DFT results

formula  space group  case  theory  remark  result
Fe5SiAs  P4/mmm, no. 123  -  DFT-LDA  -  net spin moment 1.15 μ_B/atom
BaIrRhO6  P312, no. 149  -  HISS  doubtful  theoretical minimum direct energy gap 1.125 eV
Co2InB2  Cmmm, no. 65  -  DFT (PBEsol)  -  D(E) averaged from about 0.4 eV below to about 0.4 eV above E_F 0.523 states/eV per atom; arithmetic mean of the Voigt and Reuss shear moduli 61.79 GPa; Young's modulus E in the Hill approximation 167.8 GPa; highest phonon frequency at q = 0 for the cell used in the calculation 877.2 cm^-1; ν_VRH 0.357; longitudinal sound speed in the polycrystalline material 5.756 km/s
La2AsS  P4/mmm, no. 123  -  DFT (r2SCAN)  without LO-TO splitting  highest Γ-point phonon frequency 221 cm^-1
ZrTiCSe  R3m, no. 160  -  AM05  -  theoretical electronic band gap 0.00 eV
SnPb5Te6  P-31m, no. 162  -  DFT (PBEsol)  without LO-TO splitting  highest Γ-point phonon frequency 108 cm^-1
TiAlC  P4/nmm, no. 129  -  TM  -  D(E) averaged from about 0.2 eV below to about 0.2 eV above E_F 0.475 states/eV per atom
SrBi2O4  R-3m  +4.5% uniaxial strain along [11-20], other dimensions held  r²SCAN+D3(BJ)  -  lowest zone-centre optic mode frequency (negative when imaginary) 43.96 cm^-1